DFT-PBEsol predicts that neutral Zr_Hf in ordered Hf0.5Zr0.5O2 in Pmmn (48-atom supercell) has a mean outward displacement of first-shell atoms from the defect site of -0.003 angstrom and a largest displacement of a host atom of 0.016 angstrom.

PBE+D3(BJ) gives a (10-10) film of AlAs (about 14 Å thick) a valence band maximum below the vacuum level of 5.41 eV.

PW91 gives the (001) surface of rock-salt ScN in Fm-3m (9.0 Å film) an electron affinity χ of 3.20 eV.

DFT-PBE gives Sr2NbTiO6 in P4/mmm an average volume per atom of 12.9 Å3/atom.

PBE+D3(BJ) predicts that 1T-PtSSe (remark: doubtful) has an electronic density of states near the Fermi level (within about 0.4 eV) of 0.198 states/eV per atom.

r²SCAN+D3(BJ) gives HfPt2Se2S3Te in Cm a ΔEf of -0.77 eV atom⁻¹.

PBE+D3(BJ) gives an atomically thin sheet of 4H-GaSe (2L) an electron affinity χ of 3.99 eV. In experiments on GaSe (phase not stated), the electron affinity is 3.35 eV.

DFT-PBE gives neutral V_Ta in Na2ZnTaO4 in P-6m2 (pure-element reservoirs, 32-atom supercell) a formation energy E_f of 3.16 eV.

DFT (LDA) predicts that Pt5S2Se8 in P-3m1 has an electronic density of states near the Fermi level (within about 0.4 eV) of 0.268 states/eV per atom.

DFT (r2SCAN) gives Si4GeC3 in P-43m (remark: doubtful) an electronic density of states near the Fermi level (within about 0.4 eV) of 0.092 states/eV per atom.

MACE-MPA-0 (machine-learned potential) gives MgZn3Ge4O12 in C2 an average volume per atom of 12.2 Å3/atom.

SCAN predicts that the (11-20) surface plane of rhombohedral GeTe (thickness t = 4.2 Å) (remark: doubtful: it includes the strain energy of another functional's geometry) has a surface energy of 0.24 J m⁻².

RPBE predicts that the (10-10) surface of CoCuSn2 in P-3m1 (13.8 Å film) has a WF of 3.89 eV.

DFT (r2SCAN) predicts that Ba2MnCoO6 in P-3m1 has a volumetric mass density of 6.011 g/cm^3, an average nearest-neighbor distance ⟨dNN⟩ of 2.076 angstrom, an a-axis lattice constant of 5.682 angstrom, a c-axis length of 4.787 angstrom, a mean separation ⟨d⟩ between cobalt and its 6 closest neighbors of 1.881 angstrom and a mean separation ⟨d⟩ between manganese and its 6 closest neighbors of 1.900 angstrom.

r²SCAN+rVV10 gives Hf3ZrS4Se4 in P3m1 a theoretical widest DOS gap near the Fermi level EF of 0.791 eV and a theoretical highest occupied to lowest unoccupied eigenvalue gap of 0.791 eV.

PBE+D3(BJ) gives Bi substituting for Te in InGaSeTe in P-6m2 (1 in 8) an a-axis lattice constant of 4.023 angstrom, a c-axis length of 16.74 angstrom, an average distance from the impurity site to the 3 nearest atoms of 2.931 angstrom and a volume change per atom of -0.155 %.

DFT (r2SCAN) gives ordered Sn0.25Ge0.75 in R3m an a-axis lattice constant of 4.181 angstrom and a c-axis length of 20.50 angstrom.

DFT-PBEsol predicts that neutral Nb_Hf (site 1 of 3) in Hf3NbS8 in P2/m (pure-element reservoirs, 24-atom supercell) (remark: doubtful: it includes the strain energy of another functional's geometry) has a formation energy E_f of 1.99 eV.

DFT-PBE gives Ge substituting for Sb in LiZnSb in Pmmn (under +0.5% of biaxial strain in the (100) plane, 12.5% Ge) an a-axis lattice constant of 4.232 angstrom, a cell length b of 4.329 angstrom, a c-axis length of 6.815 angstrom, an average distance from the impurity site to the 9 nearest atoms of 2.752 angstrom and a volume change per atom of -1.917 %.

MACE-MPA-0 (machine-learned potential) predicts that HfZrTi2O8 in P2 has a mixing energy relative to HfTiO4 and ZrTiO4 in the P2/c structure of 0.039 meV/atom.

PBE+D3(BJ) gives Nb_Hf in 1T-HfSe2 in P-3m1 (1 out of 9) (remark: doubtful) a cell spin magnetic moment of 0.378 Bohr magnetons and a maximum site-projected spin moment of 0.165 Bohr magnetons.

DFT (r2SCAN) predicts that the (100) surface plane of In2GaNAs2 in Imm2 (thickness t = 5.9 Å) has an electron affinity χ of 4.18 eV.

DFT-PBE gives TiInO3 in R3c a volumetric mass density of 5.813 g/cm^3, an average nearest-neighbor distance ⟨dNN⟩ of 1.988 angstrom, an a-axis lattice constant of 5.523 angstrom, a c-axis length of 13.67 angstrom, a mean separation ⟨d⟩ between titanium and its 6 closest neighbors of 2.026 angstrom and a mean separation ⟨d⟩ between indium and its 6 closest neighbors of 2.394 angstrom.

DFT-PBEsol predicts that the (100) surface of SnGe2 in C2/m (12.6 Å film, hydrogen-capped) has a valence band maximum below the vacuum level of 4.29 eV.

PBEsol+D3 predicts that ordered In0.5Ga0.5S in R3m (remark: doubtful: it includes the strain energy of another functional's geometry) has a ΔEf of -0.65 eV atom⁻¹.

DFT-PBE gives the (001) surface plane of InI in Cmcm (thickness t = 4.7 Å) an electron affinity χ of 3.29 eV.

DFT-PBEsol predicts that the (111) surface plane of face-centered cubic Pd (thickness t = 6.7 Å) has a surface energy of 1.76 J m⁻². In experiments on Pd (fcc, Fm-3m), the mean surface energy is 2.1 J/m².

DFT (r2SCAN) predicts that the (11-20) surface of CdHgSSe in R3m (8.5 Å film) has a valence band maximum below the vacuum level of 5.85 eV.

SevenNet-0 (machine-learned potential) predicts that neutral V_Mn in SrMn2As2 in P-3m1 (pure-element reservoirs, 30-atom supercell) (remark: not the ground state) has a formation energy E_f of 0.34 eV.

MACE-MPA-0 (machine-learned potential) gives BiSbTe3 in P2/m (remark: doubtful: it includes the strain energy of another functional's geometry) a ΔEf of -0.21 eV atom⁻¹.

MS2 predicts that the (110) surface plane of Ta in Im-3m (thickness t = 13.9 Å) has a theoretical energy gap of 0.00 eV. When bulk Ta (Im-3m) is measured, the band gap is 0 eV (a metal, no gap).

DFT-PBEsol gives neutral V_Nb in NbMoB4 in P6/mmm (24-atom supercell) a mean outward displacement of first-shell atoms from the defect site of -0.043 angstrom and a largest displacement of a host atom of 0.043 angstrom.